Calculated properties

Q: What does r2SCAN meta-GGA give for the (01-15) facet of rhombohedral Li2HfTeO6 in R3?
A: The γ_surf is 1.48 J/m2.

Task: estimate the r2SCAN meta-GGA result for the (112) facet of tetragonal NaCaYCdF8 in I-4m2.
Answer: γ_surf 0.47 J/m2

Task: estimate the r2SCAN meta-GGA result for the (210) facet of Heusler Co2ZrSn.
Answer: γ_surf 2.14 J/m2

Task: estimate the r2SCAN meta-GGA result for the (0001) facet of hexagonal Ni-Ga compound Ni2Ga in P6_3/mmc (spin polarization neglected) (remark: perhaps lowered by a distortion).
Answer: γ_surf 1.76 J/m2

Q: What does r2SCAN meta-GGA give for the (110) facet of monoclinic Zn2Sn2SbP3 in C2 (remark: may be polar)?
A: The γ_surf is 0.70 J/m2.

Q: What does r2SCAN meta-GGA give for the (110) facet of half-Heusler ScPdBi?
A: The γ_surf is 1.13 J/m2.

Task: estimate the r2SCAN meta-GGA result for the (010) facet of monoclinic yttrium indium nitride (YIn3N4) in Cm.
Answer: γ_surf 1.36 J/m2

Q: What does DFT (PBEsol) give for the (011) facet of triclinic Ti-V compound TiV5 in P-1?
A: The γ_surf is 2.78 J/m2.

Task: estimate the r2SCAN meta-GGA result for the (111) surface of Ba4OF6 in P-42m.
Answer: γ_surf 0.36 J/m2

Q: What does r2SCAN+rVV10 give for the (100) facet of cubic lithium hafnium selenide (Li5Hf3Se8) in P4_332?
A: The γ_surf is 0.57 J/m2.

Task: estimate the r2SCAN meta-GGA result for the (10-10) facet of hexagonal titanium vanadium gallium nitride (TiVGaN) in P6_3mc.
Answer: γ_surf 1.65 J/m2

Q: What does r2SCAN meta-GGA give for the (100) facet of orthorhombic TmVO3?
A: The γ_surf is 1.59 J/m2.